Calculated properties

With WC, we obtain for ScHfPt4Si2 [Amm2] a density of states within about 0.4 eV of the Fermi level of 0.344 states/eV per atom.